Computed values

When the GeH2⁻ + Br dissociation channel of isolated GeH2Br⁻ is calculated with ωB97M-V//ωB97X-D3(BJ) (remark: not checked against measurements), the ΔE_diss(0 K) is 3.75 eV. We ran optB88-vdW//rev-vdW-DF2 on AlCl2F adsorbed on Al/Co-terminated CoAl(110) (remark: the same calculation in rev-vdW-DF2 missed its lab check on binding energies; some starts fell apart, so it may be short-lived) and found that its G_ads (harmonic), 10 Pa, 200 °C is -0.73 eV, its G_ads (harmonic), 10 Pa, 300 °C is -0.47 eV and its G_ads (harmonic), 10 Pa, 400 °C is -0.21 eV. When an isolated neutral Ca–Ni atom pair (lowest electronic state found, relative to the separated-atom limit) is calculated with scalar-relativistic CCSD(T) (remark: not checked against measurements), the two-body interaction energy at 0.5 Å separation is 1049.4 eV, the two-body interaction energy at 0.6 Å separation is 546.0 eV, the two-body interaction energy at 0.7 Å separation is 295.1 eV, the two-body interaction energy at 0.8 Å separation is 169.3 eV, the two-body interaction energy at 0.9 Å separation is 101.9 eV and the two-body interaction energy at 1 Å separation is 62.63 eV. We ran optB88-vdW//rev-vdW-DF2 on the bond-scission step SiHN(C(CH3)(NCH(CH3)2))(CH(CH3)2)(ad) → H(ad) + SiN(C(CH3)(NCH(CH3)2))(CH(CH3)2)(ad) on the Si-terminated (111) facet of CoSi2 (remark: not checked against measurements) and found that its ΔE of reaction with adsorbates at infinite separation is -0.38 eV.